Simulation summary

4H-SiC(0001), with one OH on each top Si atom, band of the umbrella of CH3 bonded to Si (3 modes per cell) at the reacting site after the step O-H* + SiMe3(NMe2) → O-SiMe3* + HNMe2, 1.0 nm² cell | r2SCAN+rVV10 (remark: an idealized termination; the product may have lower forms) | harmonic frequency ω of the band's lowest-frequency mode 1258 cm^-1 | highest harmonic frequency in the band 1277 cm^-1 | harmonic IR band position for out-of-plane polarization 1275 cm^-1 | ω_harm (E ∥ surface) 1261 cm^-1
clean Si0.75Ge0.25(001)-2×1, band of the bend of SiH bonded to Ge and two Si (2 modes per cell) at the reacting site after the step SiH4(g) → SiH3* + H* (at the two atoms of one dimer (bare Si and bare Si)), cell area 2.4 nm² | r2SCAN+rVV10 (remark: the product may have lower forms) | harmonic frequency ω of the band's lowest-frequency mode 609 cm^-1 | highest harmonic frequency in the band 621 cm^-1